First-principles data

Calculations on Li3AgH4Se2S2 (P1) (1/1 SL) with DFT-HSE06 yield a ⟨dNN⟩ for S of 1.343 Å.